{"compound": "MgTiVO4", "space_group": "Cm, monoclinic", "method": "GGA-PBEsol", "remark": "not the ground state", "density of states within about 0.2 eV of the Fermi level [states/eV per atom]": 0.409, "spin polarisation near the Fermi level [%]": 40.63, "largest spin moment on one atom [μB]": 1.739}
{"compound": "AuAgGe4P4", "space_group": "P2/c", "method": "GGA-PBEsol", "density of states within about 0.4 eV of the Fermi level [states/eV per atom]": 0.304}